According to PBEsol, rhombohedral In<sub>2</sub>MgSiO<sub>6</sub> [R-3, no. 148] (remark: without LO-TO splitting) has a highest zone-center phonon frequency of 718 cm⁻¹.

At the r2SCAN level, tetragonal AuNi<sub>2</sub>Pt<sub>3</sub> [P4/mmm, no. 123] (external pressure of 5 GPa) (remark: doubtful; without LO-TO splitting) shows a highest zone-center phonon frequency of 253 cm⁻¹.